crystal & space group & case & theory & σ(E$_{ads}$) of H$_2$O from the BEEF-vdW ensemble [eV] & σ(E$_{ads}$) of NH$_3$ from the BEEF-vdW ensemble [eV] & BEEF-vdW error estimate for the adsorption energy of H$_2$O relative to that of NH$_3$ [eV] \\
\hline
tetragonal Cu$_2$Ge$_2$Tm & I4/mmm & (103) face, slab: large & the study of adsorption in BEEF-vdW (on RPBE's structures) & 0.17 & 0.17 & 0.01 \\
rhombohedral MoW$_7$ & R$\bar{3}$m & (01$\bar{1}$2) face, slab: large & the study of adsorption in BEEF-vdW (on RPBE's structures) & 0.17 & 0.17 & 0.04 \\